Calculated properties

crystal; space group; system; theory; remark; result
Pt2GeSi; #26; -; rev-vdW-DF2; -; density of states within about 0.4 eV of the Fermi level 0.266 states/eV per atom
La-Au-Ga-Sn compound LaAu5Ga2Sn; #123; neutral V(Au) (8-fold site), 36-atom supercell; LDA; -; density of states within about 0.4 eV of the Fermi level 0.407 states/eV per atom
chromium carbide Cr3C2; #63; W(Cr) (site 1 of 2), 1-in-18 replacement; PBEsol; -; density of states within about 0.4 eV of the Fermi level 0.741 states/eV per atom
hafnium zirconium nitride HfZr2N; #36; neutral V(N), 32-atom supercell; r2SCAN+D3(BJ); -; density of states within about 0.4 eV of the Fermi level 0.639 states/eV per atom
CaNiGa6; P4/mmm; neutral Ga vacancy (9-fold site), 32-atom cell; SG4; -; density of states within about 0.4 eV of the Fermi level 0.319 states/eV per atom
merenskyite (PdTe2); -; Ge(Pd), 1-in-9 replacement; MS-PBEl; doubtful; density of states within about 0.4 eV of the Fermi level 0.443 states/eV per atom
La-Ag-Al compound La2AgAl7; #115; neutral La(Al) (site 2 of 5), 40-atom supercell; PBEsol; -; density of states within about 0.4 eV of the Fermi level 0.427 states/eV per atom
Ru-Rh-Ni-Al compound RuRh2NiAl4; #38; -; optB86b-vdW; -; density of states within about 0.4 eV of the Fermi level 0.310 states/eV per atom
silver copper tin selenide Ag2CuSnSe4; #121; neutral Se(Sn), 32-atom supercell; r2SCAN+SOC; -; density of states within about 0.4 eV of the Fermi level 0.498 states/eV per atom
W-Mo-Al compound WMo14Al; #123; -; OFR2; -; density of states within about 0.4 eV of the Fermi level 0.583 states/eV per atom
Ti-Mo-Ru compound Ti3MoRu2; #123; -; HISS; -; density of states within about 0.4 eV of the Fermi level 0.534 states/eV per atom
Ti-Pd compound TiPd2; #139; Cu(Ti), 1-in-9 replacement; HSE06; -; density of states within about 0.4 eV of the Fermi level 0.441 states/eV per atom
Hf3Ta2S3Se7; P3m1; F substituting for S (site 2 of 3), 1 in 9; r²SCAN; -; density of states within about 0.4 eV of the Fermi level 0.356 states/eV per atom
La2PtGa; P21/m; neutral Ga vacancy, 32-atom cell; HSE06; -; density of states within about 0.4 eV of the Fermi level 0.708 states/eV per atom
PtTe; R-3m; -; r2SCAN+rVV10; -; density of states within about 0.4 eV of the Fermi level 0.432 states/eV per atom
La-Sc compound La2Sc3; #166; Lu(Sc) (next to 3 La and 9 Sc), 1-in-21 replacement; r²SCAN; -; density of states within about 0.4 eV of the Fermi level 1.317 states/eV per atom
WTiC2; P31m; -; HSE06; -; density of states within about 0.4 eV of the Fermi level 0.290 states/eV per atom
La-Ag-Ga compound La2AgGa2; #12; neutral Ga(Ag), 30-atom supercell; PBEsol; -; density of states within about 0.4 eV of the Fermi level 0.834 states/eV per atom
ScPd2Ni; P4/mmm; neutral Pd-on-Sc antisite, 32-atom cell; LDA; -; "density of states within about 0.4 eV of the Fermi level 1.020 states/eV per atom; spin polarisation near the Fermi level -9.50 %; largest spin moment on one atom 0.158 μB"
Ba-Mg-Au-Zn compound BaMg2AuZn; #107; neutral V(Mg), 25-atom supercell; PBEsol; -; density of states within about 0.4 eV of the Fermi level 0.629 states/eV per atom
Zr5Sb3Se; #193; neutral V(Sb), 36-atom supercell; r²SCAN; -; density of states within about 0.4 eV of the Fermi level 0.581 states/eV per atom
scandium carbide Sc3C2; #167; Hf(Sc), 1-in-18 replacement; r2SCAN+SOC; doubtful: the cells may differ in a second way, such as a distortion that only some of them made, so their differences needn't come from the stated change; density of states within about 0.4 eV of the Fermi level 0.592 states/eV per atom
Pd-Pt-Sn compound PdPt3Sn8; #221; -; PBEsol; doubtful; density of states within about 0.4 eV of the Fermi level 0.423 states/eV per atom
hafnium zirconium titanium nitride Hf4ZrTiN6; #143; -; r²SCAN; -; density of states within about 0.4 eV of the Fermi level 0.269 states/eV per atom
Ti-Au-Ga compound TiAu2Ga; #123; -; PBEsol+SOC; -; "density of states within about 0.4 eV of the Fermi level 0.698 states/eV per atom; largest spin moment on one atom 0.581 μB; largest orbital moment on one atom, in size 0.019 μB"
V-Ir-Ni compound V6IrNi; #200; Cu(Ir), 1-in-4 replacement; r²SCAN; -; density of states within about 0.4 eV of the Fermi level 1.061 states/eV per atom
americium phosphide AmP; #225; -; PBEsol; -; "density of states within about 0.4 eV of the Fermi level 2.041 states/eV per atom; spin polarisation near the Fermi level 96.35 %; largest spin moment on one atom 5.739 μB"
La2InSi2; P4/mbm; neutral La-on-In antisite, 30-atom cell; PBEsol; -; density of states within about 0.4 eV of the Fermi level 0.513 states/eV per atom
gold silver tin antimonide Au7AgSn2Sb2; #12; Al(Sn), 1-in-8 replacement; r²SCAN; -; density of states within about 0.4 eV of the Fermi level 0.350 states/eV per atom
palladium sulfide Pd3S; #63; -; LDA; doubtful: the average over energy may be far from the value at the Fermi level itself, and can even change the other way; density of states within about 0.4 eV of the Fermi level 0.575 states/eV per atom
tantalum tungsten molybdenum selenide TaWMoSe6; #8; neutral V(Se) (site 1 of 6), 27-atom supercell; LDA; -; density of states within about 0.4 eV of the Fermi level 0.426 states/eV per atom
tantalum ruthenium arsenide Ta2Ru5As; #55; -; r2SCAN+D3(BJ)-ATM; -; density of states within about 0.4 eV of the Fermi level 0.439 states/eV per atom